Calculated properties

Si7C3 (space group R3m, no. 160), biaxial ε_∥ = -1.5%, (0001) plane; GFN1-xTB (tight binding); N(E) within ~0.2 eV of E_F 0.156 states/eV per atom; strain energy per atom 5.222 meV atom⁻¹; average in-plane normal stress (+ tensile, − compressive) -3.551 GPa
In3N2Sb (space group Imm2); r²SCAN+rVV10; N(E) within ~0.2 eV of E_F 0.182 states/eV per atom
WTeO6, sheet; DFT-PBE (remark: doubtful); N(E) within ~0.2 eV of E_F 0.199 states/eV per atom
Pb2Si3C3Sn2 (space group R3m, no. 160), at the lattice parameters of Ge2Si3C3Sn2; DFT-PBEsol; N(E) within ~0.2 eV of E_F 0.227 states/eV per atom